## InAl3N2Sb2 in Cm
HSEsol results
volume: 19.9 A^3/atom